Q: What does SevenNet-l3i5 (machine-learned potential) give for TiTaRu2 in P4/mmm (remark: without LO-TO splitting)?
A: The top zone-centre optical mode is 208 1/cm.

Q: What does GGA-PBEsol give for B2 RhAl in Pm-3m (remark: without LO-TO splitting)?
A: The top zone-centre optical mode is 290 1/cm.

Q: What does GGA-PBEsol give for L12 AuCu3 (at 4 GPa) (remark: without LO-TO splitting)?
A: The top zone-centre optical mode is 238 1/cm.

Task: estimate the GGA-PBEsol result for CaZn2P2 in P-3m1 (at 10 GPa) (remark: without LO-TO splitting).
Answer: top zone-centre optical mode 340 1/cm